formula & symmetry & method & reflectance at a wavelength of 450 nm [%] & reflectance at a wavelength of 550 nm [%] & reflectance at a wavelength of 633 nm [%] & reflectance at a wavelength of 650 nm [%] \\
\hline
monoclinic intermetallic BaMg3Zn2 & C2/m & r²SCAN & 66 & 66 & 66 & 66 \\
Ti6AlAs2 & P-62m & r²SCAN & 49 & 41 & 60 & 61 \\
rhombohedral intermetallic Ca2MgAl3 & R-3m & r²SCAN & 59 & 57 & 64 & 64 \\
tetragonal intermetallic WMo2Cr & P4mm & r²SCAN & 59 & 60 & 58 & 58 \\
orthorhombic intermetallic Mg4PtGa3 & Pmm2 & r²SCAN & 66 & 73 & 72 & 71 \\
monoclinic strontium indium oxide Sr3InO & C2/m & r²SCAN+rVV10 & 30 & 45 & 44 & 47 \\
tetragonal yttrium nickel rhodium silicide Y2Ni4RhSi3 & P-4m2 & r²SCAN & 48 & 56 & 56 & 56 \\
hexagonal InTa4SiC2 & P-6m2 & r²SCAN & 47 & 50 & 53 & 53 \\
La3Ga3Ge2 & Cmcm & r²SCAN & 49 & 45 & 47 & 47 \\
tetragonal lanthanum cobalt silver carbide La2CoAgC & P4/mmm & r²SCAN & 46 & 55 & 51 & 51 \\
tetragonal intermetallic Zr2Ga2Al & P4/mbm & r²SCAN & 49 & 51 & 52 & 52 \\
tetragonal intermetallic FrInPb & P4/nmm & r²SCAN & 48 & 47 & 47 & 48 \\